Calculated properties

Formula & System & Theory & Remark & Initial-state O 1s binding-energy shift (relative to its element's mean in the defect-free film) [eV] & Initial-state O 1s binding-energy shift (relative to the same atom without the defect) [eV] \\
\hline
InGaZnO$_4$ in a low-density amorphous state at 5.24 g/cm³ & O atom (neighbours Ga at 1.84 Å (which has 4 O), Ga at 1.84 Å (4 O), In at 2.50 Å (5 O); 2.35 Å from the defect) at interstitial H (charge -1; as H on metal; nearest metals In at 1.8 Å, In at 1.9 Å, Zn at 2.6 Å, Ga at 2.8 Å and In at 3.4 Å) & DFT-r2SCAN & not checked against measurements; a learned potential made the glass; usually not the lowest form at this charge; includes a lasting rearrangement of the glass; without the cell's charged background, about 0.2 eV higher per unit of positive charge; with the core hole its sign may differ & -0.10 & -0.60 \\